First-principles data

formula, symmetry, system, theory, remark, result
HCOOH* → COOH* + H* step on Mo(110) with a PhCH3 precoverage of 1.1 nm⁻², -, surface cell area 1.75 nm², rev-vdW-DF2, not checked against measurements, reaction energy with each species adsorbed separately -0.49 eV
hydroxylated α-Al2O3(0001) surface bearing 15.3 bridging OH per nm², -, "reaction O-H* + As(NMe2)3 → O-As(NMe2)2* + HNMe2 (first ligand exchange), 1.37 nm² supercell", r²SCAN+rVV10, so low a frequency is only rough, lower bound for the imaginary frequency ν‡ at the saddle point 38 cm⁻¹
zinc-blende GeSi, No. 216, "Au in an interstitial position, ordered host, defect in charge state +1, excluding free-carrier scattering", HSE06 (partly with r²SCAN force constants) + T-matrix and Boltzmann transport, "the same calculation in r2SCAN missed its lab check on dopants that give free carriers; may not be converged in the phonon mesh; rough, as it's largely extrapolated to long waves; the real, disordered material conducts heat much less well; rough, as an atom is too loosely held to be harmonic", "lattice thermal conductivity κL (300 K, 1e21 defects/cm³) 8.64 W/(m·K)"
bare Ru(0001) surface, -, "band of the bend of CH bonded to two C and Ru (mixed with the C-C stretch of CH bonded to two C and Ru; the 4th highest in wavenumber of 6 such; one mode per cell) at the reacting site before the step C5H5* → C5H4* + H* (earlier: Cp is adsorbed alone), cell area 1.0 nm²", r²SCAN+rVV10, not checked against measurements, IR intensity per cell with the field normal to the surface 0.0 km/mol
non-crystalline Hf0.5Zr0.5O2 layer over a non-crystalline SiO2 underlayer, -, Hf atom (bonded to 6 O at 2.02 to 2.22 Å and 1 H at 2.20 Å; bonded to the added H; 3.4 Å into the amorphous Hf0.5Zr0.5O2 from the interface) at interstitial H (charge -2; spin moment 1 μB; 4.5 Å into the amorphous Hf0.5Zr0.5O2 from the interface) in a stack, r²SCAN ΔSCF on HSE06 geometries, "atoms' shifts narrowly missed their lab check; one small model of the interface; the mean of any spin-split line; includes a wider rearrangement of the stack; includes a move of the unpaired electrons, which photoemission may not show; the frozen core made Hf's shifts 21% too large in test molecules", Hf 4f XPS peak shift toward higher binding energy from the average position inside the amorphous Hf0.5Zr0.5O2 before the defect is introduced -1.12 eV
"germanium (111), monolayer hydrogen-terminated (one H per top Ge atom), after 7.2 H per nm² are replaced by bromine", -, 1.25 nm² surface cell, HSE06//r²SCAN+rVV10, r2SCAN+rVV10 missed its lab check on level shifts, "change in the vacuum level from the unmodified surface, with potentials aligned deep in the slab 1.33 eV"
"breaking of the Si-O bond in a cluster model of SiO2, Si(OH)F2-OSiH3, on reaction with H3PO4 in the aqueous phase", -, "explicit solvation by 2 further H2O, 1 mol dm⁻³ etchant, by an associative mechanism", PBE0-D3(BJ)/SMD//B3LYP-D4, this method missed its lab check, "ΔG(separated reactants → reactant complex) at 25 °C 3.6 kJ mol⁻¹; Gibbs energy of activation Δ‡G for TS1 measured from the isolated reactants (formation of the Si-O bond, 25 °C) 24.9 kJ mol⁻¹; ΔG for forming the first intermediate, an adduct, from the separate reactants at 25 °C 13.1 kJ mol⁻¹; Gibbs energy ΔG of the 2nd intermediate (addition complex) relative to the infinitely separated reactants at 25 °C 45.9 kJ mol⁻¹; ΔG(separated reactants → product complex) at 25 °C 25.4 kJ mol⁻¹"
amorphous In-Ga-Zn oxide (In:Ga:Zn = 2:3:1), -, "In atom (bonded to 5 O; 3.77 Å from the defect) (the lower in coupling of 2 such) at interstitial H (charge -1; as H on metal; nearest metals Ga at 1.6 Å, In at 2.0 Å, Zn at 3.0 Å, Ga at 3.1 Å and In at 3.5 Å)", HSE06 on r²SCAN geometries, "such values missed their lab check, which had only other elements; a learned potential made the glass; usually not the lowest form at this charge; includes a lasting rearrangement of the glass", ¹¹⁵In NQCC (C_Q) -168 MHz
C on O's site near the interface of amorphous SiO2 on amorphous InGaZnO4 (model 2), -, 6.6 Å into the amorphous InGaZnO4 from interface 1, TASK, one site in one model; shallow levels aren't counted; includes a wider rearrangement of the stack, "q(EF = E_VBM), a-InGaZnO4 6 e"
a-InGaZnO4 functionalized with OH at 6.9 groups/nm², -, "C atom (in C4H13HfN2O; bonded to 3 H and N; one of 4 alike) of the adsorbed product of the step O-Hf(NMe2)3* + H2O → O-Hf(NMe2)2(OH)* + HNMe2 (earlier: Hf(NMe2)4 binds at O-H and loses NMe2 as HNMe2), areal coverage of 0.86 per square nanometer", PBEsol ΔSCF on r²SCAN+rVV10 geometries, "its lab check passed, but had no case like this; one small patch, and a learned potential made the glass; the surface is metastable, as it has a lower form; the product may have lower forms", "C 1s core-level binding energy (CLBE, from the surface's pre-adsorption vacuum level, aligned to one measured peak) 290.50 eV"
adsorbed zinc cluster of 4 atoms on clean GaN(10-10), -, unreacted with the surface, r²SCAN+rVV10, this method missed its lab check, energy change on going from the flat-lying to the heaped or upright form 0.90 eV
HN(CH3)2* → N(CH3)2* + H* step on the (101) face of Al/Cu-terminated θ-CuAl2, -, -, r²SCAN+rVV10//rev-vdW-DF2, not checked against measurements, reaction energy with each species adsorbed separately -0.32 eV
(V_N + 2H) defect near the interface of Al2SiO5 with the GaN(0001) substrate, -, "1.5 Å deep in GaN, interface 1, Ga-face (0001) GaN/Al2SiO5", TASK, one site in one model; the passivant doesn't stay bonded at the defect; the defect moves or rebonds away from this site; includes a wider rearrangement of the stack; an unsure charge correction; the same calculation in HSE06 missed its lab check, thermodynamic charge transition level ε(+5/+3) referenced to the GaN valence band maximum 1.18 eV
"NH2/H-terminated AlN(10-10) (one NH2 on each surface Al, one H on each surface N)", -, "band of the bend of NH bonded to three Al (the highest in wavenumber of 4 such; one mode per cell) at the reacting site after the step N-H* + HfCl4 → N-HfCl3* + HCl, cell area 0.9 nm²", r²SCAN+rVV10, noisy force constants; the product may have lower forms, vibrational frequency in the harmonic approximation 1103 cm⁻¹; harmonic vibrational frequency upon H-to-D isotopic substitution 825 cm⁻¹
initially clean ZrN(100) after adsorption of 7.2 H atoms per nm², -, "removal of one surface atom as NH3(g), 0.84 nm² surface cell", rev-vdW-DF2//r²SCAN+rVV10, "not checked against measurements; a rebuilt layer, which a real surface needn't reach; an upper bound", "minimum removal energy over the sites sampled, any ligands coming from the surface 2.78 eV"
c-boron nitride, -, "C-for-N substitution paired with a Mg-for-B substitution, charge-state-specific ground-state geometry", hybrid DFT (HSE06), not checked against measurements, "min eig(Pij), elastic dipole tensor, q = +1, EF − E_VBM = 0 (positive for expansion) 17.6 eV; elastic dipole P_mid (intermediate eigenvalue, positive for outward expansion of the crystal), charge +1, EF = VBM 28.9 eV; P1 in the +1 charge state for EF = Ev (elastic dipole principal values ordered P1 ≥ P2 ≥ P3, positive for dilatation of the crystal) 42.1 eV"
the reaction Ni(PF3)* → Ni* + PF3* on Al-terminated Ni2Al3(10-11), -, -, optB88-vdW//rev-vdW-DF2, this method puts whole depositions too far uphill; an adsorbate has partly split, reaction energy with each species adsorbed separately -0.28 eV
bixbyite lanthanum(III) oxide, -, "W in an interstitial position, using elemental reference phases for the atomic chemical potentials", hybrid DFT (HSE06), a lower state may be missing; an unsure finite-size correction; a hybrid suits this metal reservoir poorly; not checked against measurements, "defect formation energy ΔHD,q (q = +6, EF = EV) -11.99 eV"
a C dangling bond (backed by three C) near the interface of SiO2 on diamond(111), -, 0.9 Å into the diamond from interface 1, hybrid DFT (HSE06), one site in one model; this method failed its lab check on Si and SiC, transition level above valence band of diamond (0/-1) 3.19 eV
"MFM capacitor at V = 0 (film: Pca21 Hf0.5Zr0.5O2 (001), both electrodes: RuO2 (100) with O termination)", -, "8 cation planes thick, ordered alloy, rutile RuO2 strained to fit the film, abrupt single-domain model, polarization counted from cubic fluorite, with 1/2 O removed and 1/2 N added for each outermost cation at its top interface, polarized toward the top interface", r²SCAN+rVV10, not checked against measurements; an electrode reconstructed; the film became distorted at an interface, "normal component of the zero-field polarization for the geometry of the film's central layers, measured from centrosymmetric cubic fluorite 30.8 μC/cm2; electric displacement at the centre of the film 25.9 μC/cm2; out-of-plane strain at the film center relative to bulk with the same in-plane lattice parameters 0.5 %"
alpha-quartz silicon dioxide, -, "Al-for-Si substitution paired with a C-for-Si substitution, M_tot = 2 μ_B at q = +1, M_tot = 1 μ_B at q = 0", hybrid DFT (HSE06), -, charge-state transition level (+/0) referenced to the VBM 0.47 eV; donor ionization energy (+/0) 7.35 eV
"a-SiOC (9 at.% C, H-free, Si42C10O64 supercell)", -, "reaction Si-O + CH3OH → Si-OCH3 + H-O of one molecule with one Si-O bond, for one 1.67 Å Si–O bond chosen for its low-energy transition state, attacked Si coordinated by 4 O, leaving O by 2 Si, Si–O–Si angle 133°", r²SCAN+rVV10, not checked against measurements; the glass is a bond-switching model; other bonds change too, ΔE(free molecule + empty glass → pre-reaction complex) -0.96 eV
monoclinic ZrO2(-111) hydroxylated to 4.5 bridged OH groups/nm², -, "C atom (bonded to 3 F and C; one of 2 alike) of intact adsorbed hexafluoroacetylacetone (enol), areal coverage of 0.75 per square nanometer", r²SCAN ΔSCF on r²SCAN+rVV10 geometries, "not checked against measurements; at best metastable, as a reacted form is lower; a bond of the surface opens", "core-level C 1s binding-energy shift relative to C bonded to 3 F and C in gaseous Hhfac, a mean over 2 such atoms -2.07 eV; initial-state part of the C 1s shift (relative to C bonded to 3 F and C in gaseous Hhfac, a mean over 2 such atoms) -0.94 eV; final-state (screening) part of the C 1s shift (relative to C bonded to 3 F and C in gaseous Hhfac, a mean over 2 such atoms) -1.13 eV"
amorphous ternary oxide containing indium and zinc in a mole ratio of 2 to 1, -, "Zn atom (neighbours O at 1.99, 2.00 and 2.02 Å; H at 1.67 Å; nearest metal Zn at 3.02 Å; 1.67 Å from the defect) at interstitial H (charge -1; as H on metal; nearest metals Zn at 1.7 Å, In at 2.0 Å, Zn at 2.5 Å, In at 3.1 Å and In at 3.3 Å)", LAK ΔSCF on r²SCAN geometries, "not checked against measurements; a learned potential made the glass; usually not the lowest form at this charge; includes a lasting rearrangement of the glass; without the cell's charged background, about 0.2 eV higher per unit of positive charge", ΔEB(Zn 2p) with respect to the pristine-film Zn average 0.00 eV
gas-phase reaction between Sn(N(CH3)2)4 and Al(CH3)3 that forms Sn(N(CH3)2)3(CH3) and Al(N(CH3)2)(CH3)2, -, -, ωB97X-D3(BJ), -, activation entropy at 298 K and 1 bar relative to the separated reactants on the singlet surface -212.9 J/(mol K); ΔE_ZPE (singlet TS minus separated reactants) 13.0 kJ mol⁻¹
diffusion of S along the boundary of a Σ7 (321)[-111] symmetric tilt bicrystal of fcc Cu, -, -, RPBE, the same calculation in r2SCAN missed its lab check; may depend on the cell's width, "activation energy in the easiest direction minus the bulk value -0.24 eV; ΔQ + E_seg for the direction of lowest activation energy, with ΔQ = Qgb − Q_bulk -1.15 eV"
Al on Ga's site with added F near the interface of amorphous HfO2 on amorphous InGaZnO4, -, 2.9 Å into the amorphous InGaZnO4 from interface 1, TASK, one site in one model; involves a charge at which the stack's own anions bond to each other; its depth differs with its charge; the same calculation in HSE06 missed its lab check, (+1/-1) charge transition level above the VBM of amorphous InGaZnO4 0.37 eV
one Mo atom coadsorbed with 0.25 monolayer of S on Pt(111), -, -, transition-state theory on r²SCAN+rVV10, "not checked against measurements; a lower route may have been missed; the adatom is metastable, as it's lower once it enters or rearranges the surface; it has partly or wholly broken a bond of the surface; the program warned about an electronic state; the added element's arrangement is assumed; the prefactor is assumed, and may be tenfold off", "surface-diffusion hop rate per path, lowest-barrier direction, 25 °C 830 s⁻¹; surface-diffusion hop rate per path, lowest-barrier direction, 100 °C 100000 s⁻¹; surface-diffusion hop rate per path, lowest-barrier direction, 250 °C 2.6e+07 s⁻¹; surface-diffusion hop rate per path, lowest-barrier direction, 400 °C 6e+08 s⁻¹"
monolayer HfSe2 on a polar monolayer of CuBiP2Se6, -, "√3×√3 on 1×1 cells, rotated by 30°, the polar layer strained to fit, as the polar layer's dipole switches from away from HfSe2 to toward it", optB86b-vdW, not checked against measurements; sensitive to the choice of valence shells, change in areal energy density -0.30 meV Å⁻²
gas-phase reaction InF3 + H2O2 → In(OOH)F2 + HF, -, -, collision-limit rate theory on ωB97M-V//ωB97X-D3(BJ), "this method missed its lab check on rates; no saddle was found, and the real rate may be far lower", upper bound on log10(k∞/cm³ molecule⁻¹ s⁻¹) at 100 °C -12.8; upper bound on log10(k∞/cm³ molecule⁻¹ s⁻¹) at 200 °C -12.0; upper bound on log10(k∞/cm³ molecule⁻¹ s⁻¹) at 300 °C -11.5; upper bound on log10(k∞/cm³ molecule⁻¹ s⁻¹) at 400 °C -11.2
exit-channel complex of the gas-phase TaH(CH3)3Cl + AlH3 → TaH2(CH3)3 + AlH2Cl ligand exchange, -, S = 0, ωB97X-D3(BJ), -, "S − ΣS(free reactants) at 298 K, 1 bar -153.2 J/(mol K); additional inter-reactant Ta–Al bond distance 2.70 Å; order of the additional tantalum-aluminum bond between the two reacting species from Mayer analysis 0.59; additional inter-reactant Ta–H bond distance 1.88 Å; order of the additional tantalum-hydrogen bond between the two reacting species from Mayer analysis 0.53; additional inter-reactant H–Al bond distance 1.72 Å"
gaseous MoCl(NMe2), -, name: chloro(dimethylamido)molybdenum, binary-encounter-Bethe (BEB) theory on G0W0 levels//ωB97X-D3(BJ), not checked against measurements, "electron-impact ionization rate constant (Maxwellian EEDF, Te = 2 eV) 9.7e-16 m³/s; electron-impact ionization rate constant (Maxwellian EEDF, Te = 3 eV) 6.1e-15 m³/s; electron-impact ionization rate constant (Maxwellian EEDF, Te = 5 eV) 3.3e-14 m³/s; electron-impact ionization rate constant (Maxwellian EEDF, Te = 10 eV) 1.5e-13 m³/s"